Crystal	Case	Method	Result
transition state of the gas-phase ligand exchange Ni(CH2CHCH2)Cp + SiCl4 → NiCpCl + SiCl3CH2CHCH2	on the singlet potential energy surface	ωB97X-D3(BJ)	absolute value of the imaginary frequency 107 cm⁻¹; d(Ni–Si) of the additional bond between the reactants 2.32 Å; Mayer bond order (MBO) of the additional Ni–Si bond linking the reactants 0.48; net charge of the first reactant fragment from Hirshfeld population analysis 0.28 e
first transition state in the aqueous cleavage of the Si-O bond of SiH(SiH3)2-OH (a cluster model of silicon) by F⁻	3 further explicit waters, etchant at 1 mol/L, associative path; at this point: Si-F forms	B3LYP-D4/C-PCM	absolute value of the imaginary frequency 81 cm⁻¹
gas-phase Ru(CH2CHCH2)2 + H2O → RuH(CH2CHCH2)2(OH) oxidative addition transition state	on the singlet potential energy surface	ωB97X-D3(BJ)	absolute value of the imaginary frequency 977 cm⁻¹; net charge of the first reactant fragment from Hirshfeld population analysis 0.19 e
transition state of the gas-phase abstraction Ir(EtCp)(CO)2 + CH3 → Ir(cyclo[C(CHCH3)CHCHCHCH])(CO)2 + CH4	doublet reaction channel	ωB97X-D3(BJ)	absolute value of the imaginary frequency 1671 cm⁻¹; net charge of the first reactant fragment from Hirshfeld population analysis 0.01 e; fragment spin population of reactant 1 0.46
the transition state of the gas-phase protolysis SiHCl2F + HF → SiHClF2 + HCl	singlet path	ωB97X-D3(BJ)	absolute value of the imaginary frequency 333 cm⁻¹; net charge of the first reactant fragment from Hirshfeld population analysis -0.10 e
the transition state of the gas-phase protolysis MnCp2 + CH3C(O)OH → Mn(CH3C(O)O)Cp + CpH	sextet path	ωB97X-D3(BJ)	absolute value of the imaginary frequency 1246 cm⁻¹; net charge of the first reactant fragment from Hirshfeld population analysis 0.09 e; fragment spin population of reactant 1 4.90
the transition state of the gas-phase protolysis IrCl3 + N2H4 → Ir(NH2NH)Cl2 + HCl	triplet path, step 1 of 2	ωB97X-D3(BJ)	absolute value of the imaginary frequency 144 cm⁻¹; d(Cl–H) of the additional bond between the reactants 2.02 Å; Mayer bond order (MBO) of the additional Cl–H bond linking the reactants 0.24; net charge of the first reactant fragment from Hirshfeld population analysis -0.47 e; fragment spin population of reactant 1 1.95
gas-phase Rh(CH2CHCH2)(CO) + SiH2Cl2 → Rh(CH2CHCH2)(SiH2Cl)Cl(CO) oxidative addition transition state	on the singlet potential energy surface	ωB97X-D3(BJ)	absolute value of the imaginary frequency 205 cm⁻¹; net charge of the first reactant fragment from Hirshfeld population analysis 0.12 e
transition state of the gas-phase protolysis WH2Cp2 + CH3C(O)OH → WH(CH3C(O)O)Cp2 + H2	on the singlet potential energy surface	ωB97X-D3(BJ)	absolute value of the imaginary frequency 531 cm⁻¹; d(W–H) of the additional bond between the reactants 2.41 Å; Mayer bond order (MBO) of the additional W–H bond linking the reactants 0.16; net charge of the first reactant fragment from Hirshfeld population analysis 0.53 e
first-order saddle point of the gas-phase ligand-exchange reaction Ir(CH2CHCH2)(CO)3 + SiH3N(CH3)2 -> Ir(N(CH3)2)(CO)3 + SiH3CH2CHCH2	on the singlet potential energy surface	ωB97X-D3(BJ)	absolute value of the imaginary frequency 265 cm⁻¹; net charge of the first reactant fragment from Hirshfeld population analysis 0.04 e
transition state for conversion of Ta(CH3)2Cl2I and HI into Ta(CH3)Cl2I2 and CH4 by homogeneous vapor-phase protonolysis	on the singlet potential energy surface	ωB97X-D3(BJ)	absolute value of the imaginary frequency 299 cm⁻¹; net charge of the first reactant fragment from Hirshfeld population analysis 0.01 e
transition state for conversion of Hf(NH2)I3 and NH3 into Hf(NH2)2I2 and HI by homogeneous vapor-phase protonolysis	on the singlet potential energy surface	ωB97X-D3(BJ)	absolute value of the imaginary frequency 89 cm⁻¹; net charge of the first reactant fragment from Hirshfeld population analysis 0.02 e
transition state of the gas-phase insertion SiH(N(CH3)2)3 + SiCl2 → CH3N(CH3)Si(N(CH3)2)(SiHCl2)N(CH3)CH3	on the singlet potential energy surface	ωB97X-D3(BJ)	absolute value of the imaginary frequency 275 cm⁻¹; net charge of the first reactant fragment from Hirshfeld population analysis 0.22 e
first saddle point along the Ta–O bond-breaking path for TaO(OH)2-OTaO(OH)2 (Ta2O5 cluster model) + F⁻ in water	3 further explicit waters, etchant at 1 mol/L, a path on which the metal first binds the new group; at this point: Ta-F forms	B3LYP-D4/C-PCM	absolute value of the imaginary frequency 65 cm⁻¹
protolysis transition state (RhCl(PF3)2 + (CH3)2NNH2 → Rh(CH3N(CH3)NH)(PF3)2 + HCl, gas phase)	on the singlet potential energy surface	ωB97X-D3(BJ)	absolute value of the imaginary frequency 19 cm⁻¹; net charge of the first reactant fragment from Hirshfeld population analysis -0.36 e
gas-phase CoCl2 + CH3OH → CoH(CH3O)Cl2 oxidative addition transition state	doublet reaction channel	ωB97X-D3(BJ)	absolute value of the imaginary frequency 972 cm⁻¹; net charge of the first reactant fragment from Hirshfeld population analysis -0.08 e; fragment spin population of reactant 1 0.96